crystal	symmetry	theory	median energy of the optical transitions [eV]	energy relative to the C2 order [meV/atom]
orthorhombic ordered Zn0.5Cd0.5S0.5Se0.25Te0.25	Fmm2, no. 42	r²SCAN	5.631	9.578